Simulation summary

| Crystal | Symmetry | System | Functional | Remark | Result |
|---|---|---|---|---|---|
| gallium antimonide (GaSb) | F-43m, no. 216 | [100] tensile deformation with full transverse and shear relaxation | r2SCAN meta-GGA | - | ε_trans (⊥ load, ⊥ [010]) at ε_axial = +1% -0.3 %; ε_trans (⊥ load, ⊥ [010]) at ε_axial = +2.5% -0.7 %; ε_trans (⊥ load, ⊥ [010]) at ε_axial = +5% -1.3 %; ε_trans (⊥ load, ⊥ [010]) at ε_axial = +7.5% -1.9 %; ε_trans (⊥ load, ⊥ [010]) at ε_axial = +10% -2.4 %; ε_trans (⊥ load, ⊥ [010]) at ε_axial = +12.5% -2.8 % |
| copper (Cu) | Fm-3m, no. 225 | ordered alloy with Mo substituting for 1 of 16 Cu atoms, charge-neutral Cu15Mo supercell (Im-3m) under uniaxial tensile stress along [110] | r2SCAN meta-GGA | run without spin, though a magnetic state lies lower at the highest stress | ε_trans (⊥ load, ⊥ [001]) at ε_axial = +8.1% 2.6 %; ε_trans (⊥ load, ⊥ [001]) at ε_axial = +8.8% 3.0 %; ε_trans (⊥ load, ⊥ [001]) at ε_axial = +10% 4.2 % |